Q: What does r²SCAN molecular dynamics give for one impact of a neutral 50 eV Ar atom on restructured model of amorphous Si3N4 containing NH2 and NH (incident at 55° from the normal, on a line that passes 1.34 Å from H 2.4 Å below the top and 1.36 Å from N 3.0 Å below the top, slab at 0 K, depths below the host's highest atom, negative above it) (remark: one trajectory, not a mean; a learned potential made the glass)?
A: The E_kin,proj(t = 151 fs) is 12.50 eV.

Q: What does r²SCAN molecular dynamics give for one impact of a neutral 5 eV H atom on initially adsorbate-free p(2×2) asymmetric-dimer Si(100) slab with F added at an areal density of 13.5 nm⁻² (incident along the normal, aimed at a point 0.1 Å from the highest Si atom, on a line that passes 1.30 Å from F 0.8 Å above the top and 1.50 Å from F 0.6 Å above the top, slab at 0 K, depths below the host's highest atom, negative above it) (remark: one trajectory, not a mean)?
A: The E_kin,proj(t = 12.7 fs) is 4.73 eV, the E_kin,proj(t = 14.8 fs) is 4.60 eV, the E_kin,proj(t = 16.9 fs) is 4.50 eV, the E_kin,proj(t = 19.1 fs) is 4.48 eV, the E_kin,proj(t = 21.2 fs) is 4.48 eV and the E_kin,proj(t = 23.4 fs) is 4.47 eV.

Task: estimate the r²SCAN molecular dynamics result for one impact of a neutral 25 eV Ar atom on α-quartz SiO2(0001) with a geminal silanol coverage of 9.7 nm⁻² after HCl addition at 5.6 nm⁻² (incident along the normal, on a line that passes 1.41 Å from Cl 2.6 Å above the top and 1.92 Å from H 2.7 Å above the top, slab at 0 K, depths below the host's highest atom, negative above it) (remark: the total energy wasn't well conserved; one trajectory, not a mean).
Answer: E_kin,proj(t = 1.2 fs) 25.00 eV, E_kin,proj(t = 7.1 fs) 24.87 eV, E_kin,proj(t = 13 fs) 24.07 eV, E_kin,proj(t = 19 fs) 20.89 eV, E_kin,proj(t = 24.1 fs) 17.08 eV and E_kin,proj(t = 26.7 fs) 16.03 eV

Task: estimate the r²SCAN molecular dynamics result for one impact of a neutral 35 eV Ar atom on bare Si0.5Ge0.5(100)-p(2×2) with asymmetric dimers (incident along the normal, on a line that passes 0.80 Å from Ge at the top and 1.81 Å from Ge 1.5 Å below the top, slab at 0 K, depths below the host's highest atom, negative above it) (remark: one trajectory, not a mean).
Answer: E_kin,proj(t = 29.5 fs) 13.00 eV, E_kin,proj(t = 37.5 fs) 14.77 eV, E_kin,proj(t = 60.6 fs) 12.57 eV, E_kin,proj(t = 102.7 fs) 3.35 eV, E_kin,proj(t = 135.7 fs) 3.49 eV and E_kin,proj(t = 182.9 fs) 3.65 eV

Q: What does r²SCAN molecular dynamics give for one impact of a neutral 15 eV Ar atom on uncovered TiN(100) substrate (incident along the normal, aimed at a point 0.1 Å from the middle of the widest gap between the top atoms, on a line that passes 1.40 Å from N at the top and 1.58 Å from N at the top, slab at 0 K, depths below the host's highest atom, negative above it) (remark: one trajectory, not a mean)?
A: The E_kin,proj(t = 1.3 fs) is 15.03 eV, the E_kin,proj(t = 8.9 fs) is 14.99 eV, the E_kin,proj(t = 16.6 fs) is 14.69 eV, the E_kin,proj(t = 24.4 fs) is 13.02 eV, the E_kin,proj(t = 33.4 fs) is 6.88 eV and the E_kin,proj(t = 38.3 fs) is 3.00 eV.